{"compound": "rhodium", "space_group": "Fm-3m, No. 225", "system": "freestanding 0.67-nm-thick (110)-oriented thin film, 5 atomic layers, with 9.8 Cl atoms/nm² adsorbed in an ordered layer on the top face", "method": "RPBE on rescaled r2SCAN geometries", "remark": "not checked against measurements; the adsorbed atoms are so close that they probably repel and overlap", "adsorption energy per Cl atom (against ½ Cl2, negative if bound, without zero-point energy) [eV]": -0.90}